Q: What does LDA give for HfPtSi [F-43m, cubic]?
A: The lowest optical phonon frequency at Γ (imaginary shown as negative) is 189.3 cm⁻¹.

Task: estimate the PBEsol result for ordered InP0.5Sb0.5 [R3m, rhombohedral].
Answer: lowest optical phonon frequency at Γ (imaginary shown as negative) 38.73 cm⁻¹